Calculated properties

Q: What does DFT (PBEsol) give for Ga2BAlN3P (Pm)?
A: The B0 is 177 GPa.

Task: estimate the DFT (PBEsol) result for Hg2Ge2P3Sb (C2).
Answer: B0 66 GPa